DFT results

Ti5LaSr4O15(111) in No. 12 by r²SCAN+rVV10 => γ_surf 1.51 J m⁻²
AgZn2InTe4 in I-42m, (102) surface by r2SCAN => γ_surf 0.30 J m⁻²